Calculated properties

amorphous InGaZnO4 of low density (4.75 g/cm³), Ga atom (bonded to 4 O; 2.79 Å from the defect) at an O vacancy holding one H (charge +1; as H on metal; the missing O was bonded to 1 In and 2 Ga; nearest metals In at 2.0 Å, Ga at 2.7 Å, Ga at 2.9 Å, Zn at 3.2 Å and Zn at 3.3 Å) | HSE06 on r2SCAN geometries (remark: such values missed their lab check; a learned potential made the glass; includes a lasting rearrangement of the glass) | ⁷¹Ga NMR quadrupolar coupling parameter C_Q 31.9 MHz